DFT results

At the PBE level, a neutral O interstitial in Co3NiSi8 (I4/mmm) (24-atom cell, from the pure elements) shows an E_form of -0.6 eV.
According to PET-OMat-S (machine-learned potential), Al5PSb3As (Cm) has a bulk modulus of 57 GPa.
At the LDA level, MoWSeTe3 (Pm) (remark: doubtful: it includes the strain energy of another functional's geometry) shows a formation energy of -0.3 eV/atom.
According to PBE, the (010) surface of La2OS2 (Pnma) (6.1 Å film) has a surface energy γ of 0.8 J/m².